Simulation summary

compound, case, method, remark, result
α-cristobalite SiO₂(101) with 4.9 Q3 silanols (single Si-OH) per nm², "reaction Zn-O-H* + Hf(NMe2)4 → Zn-O-Hf(NMe2)3* + HNMe2 (next cycle's ligand exchange; following O-H* + ZnMe2 → O-ZnMe* + CH4 and then O-ZnMe* + H2O → O-Zn(OH)* + CH4; the grafted Zn is bonded to one O and one OH of the surface), in-plane supercell area 1.63 nm²", r2SCAN+rVV10, this method missed its lab check on barriers; a barrierless path may exist; a lower path may exist, "ΔE‡ (from the adsorbed state) 0.46 eV; transition state energy with respect to the isolated reactants -1.61 eV; reverse activation energy from the adsorbed products 1.21 eV; overall reaction barrier, maximum energy rise from any state to a subsequent state, including product desorption 1.31 eV"
"Si(100)-(2×1), with one F on each dimer atom", "etch step (*Si)GeF3 + HF(g) → *SiH + GeF4(g) (HF breaking the last Ge-Si back bond; once the site has reacted with 2 F2; Ge in place of the reacting Si atom), 1.18 nm² cell", RPBE//r2SCAN+rVV10, r2SCAN+rVV10 missed its lab check on barriers, "barrier height measured from the adsorbed state 1.99 eV; TS energy relative to separated reactants 2.04 eV; reverse activation energy from the adsorbed products 2.42 eV; overall activation energy with desorption included, taken as the largest climb from any state to a later one 2.04 eV"
"amorphous Si₃N₄ film surface with NH₂ and NH site densities of 4.3 and 4.3 nm⁻², respectively", "reaction N-H* + SiMe2Cl2 → N-SiMe2Cl* + HCl (SiMe2Cl2 = dichlorodimethylsilane), in-plane cell area 1.16 nm²", r2SCAN+rVV10, this method missed its lab check on barriers; its edge-sharing tetrahedra may be unusually reactive; one patch of a glass that a learned potential made; the slab has a lower form, barrier height measured from the adsorbed state 0.61 eV; TS energy relative to separated reactants 0.03 eV
bare (100)-oriented Ge surface reconstructed into a p(2×2) pattern of tilted dimers, "reaction SiH3Me → SiH2Me* + H* (SiH3Me = methylsilane), in-plane cell area 1.28 nm²", r2SCAN+rVV10, this method missed its lab check on barriers; a lower path may exist, barrier height measured from the adsorbed state 0.61 eV; TS energy relative to separated reactants 0.09 eV
Si₀.₅Ge₀.₅(100) (2×1) reconstruction with one Cl on each atom of the dimers, "etch step (*Si)SiCl3 + *Ge-Cl → *Si-*Ge + SiCl4(g) (SiCl4 leaving, with a neighbour's Cl; once the site has reacted with 2 Cl2), 1.22 nm² slab cell", HSE06-D3(BJ)//r2SCAN+rVV10 with a ωB97M-V cluster correction, r2SCAN+rVV10 missed its lab check on barriers; includes the strain of a crowded layer; one random arrangement of the alloy, E_a 0.62 eV
OH-terminated amorphous Al₂O₃ (7.2 OH nm⁻²), "reaction O-H* + PH2(tBu) → O-PH(tBu)* + H2 (PH2(tBu) = (tert-butyl)phosphine), in-plane cell area 1.11 nm²", ωB97M-V//r2SCAN+rVV10, r2SCAN+rVV10 missed its lab check on barriers; a lower path may exist; one patch of a glass that a learned potential made; the slab has a lower form, barrier height measured from the adsorbed state 2.72 eV; TS energy relative to separated reactants 1.77 eV
"TiN(111), with a full layer of NH in the places of the next N", "reaction N-H* + MoO2Cl2 → N-MoO2Cl* + HCl (first ligand exchange), in-plane supercell area 0.93 nm²", RPBE//r2SCAN+rVV10, r2SCAN+rVV10 missed its lab check on barriers; a lower path may exist; other bonds change too; the path was followed in a higher electronic state, "ΔE‡ (from the adsorbed state) 1.51 eV; transition state energy with respect to the isolated reactants 1.26 eV; reverse activation energy from the adsorbed products 1.12 eV; overall reaction barrier, maximum energy rise from any state to a subsequent state, including product desorption 1.56 eV"
OH-terminated amorphous HfO₂ (6.7 OH nm⁻²), "reaction Hf(OtBu)4 → Hf(OtBu)3* + OtBu* (Hf(OtBu)4 = tetrakis(tert-butoxo)hafnium), in-plane cell area 2.39 nm²", r2SCAN+rVV10, "this method missed its lab check on barriers; a higher saddle may lie on the way; an approximate top, which may be no true saddle; one patch of a glass that a learned potential made", barrier height measured from the adsorbed state 0.94 eV; TS energy relative to separated reactants -1.57 eV
uncovered Rh(111) surface, "reaction WCl5 → WCl4* + Cl* (dissociative adsorption), in-plane supercell area 0.99 nm²", RPBE//r2SCAN+rVV10, r2SCAN+rVV10 missed its lab check on barriers; its electronic state is in doubt; r2SCAN+rVV10's magnetism here may be an artefact, ΔE‡ (from the adsorbed state) 0.06 eV; transition state energy with respect to the isolated reactants -1.56 eV; reverse activation barrier E_a(rev) 0.32 eV